DFT results

Q: What does r2SCAN with semicore states give for a Ga atom (bonded to 4 O at 1.80 to 1.88 Å) in a-GaZnO (Ga:Zn = 1:2) (defect-free, quenched sample 6) (remark: such values missed their lab check; a learned potential made the glass; the sign means little, as η is near 1)?
A: The ⁷¹Ga quadrupolar coupling constant C_Q is -12.9 MHz.

Task: estimate the r²SCAN result for a Ga atom (bonded to 5 O; 3.29 Å from the defect) at an O vacancy holding one H (charge -1; as H on metal; the missing O was bonded to 1 In and 2 Ga; nearest metals Ga at 1.7 Å, Ga at 1.9 Å, In at 2.2 Å, In at 3.2 Å and Ga at 3.5 Å) in a-InGaO (In:Ga = 1:2) (remark: such values missed their lab check; a learned potential made the glass; the structure isn't a minimum in HSE06; metals trap two of the electrons, and in HSE06 such forms are almost never as stable as charge +1).
Answer: ⁷¹Ga quadrupolar coupling constant C_Q 10.7 MHz and EFG asymmetry parameter η 0.50